Computed values

a-InGaZnO<sub>4</sub>, Zn atom (bonded to 4 O; 2.34 Å from the defect) at interstitial H (charge +1; as a hydroxyl; nearest metals Zn at 2.3 Å, In at 2.5 Å, Zn at 2.6 Å, Ga at 2.6 Å and Zn at 2.8 Å); r2SCAN meta-GGA (remark: such values missed their lab check; a learned potential made the glass); quadrupole coupling C_Q of ⁶⁷Zn: 30.6 MHz; field-gradient asymmetry η: 0.83